First-principles data

compound & symmetry & functional & nearest neighbours (Pt–Ga) [Å] & nearest neighbours (Ni–Pt) [Å] \\
\hline
NiPt$_{6}$Ga$_{2}$ & C2/m, no. 12 & r2SCAN meta-GGA & 2.55 & 2.57 \\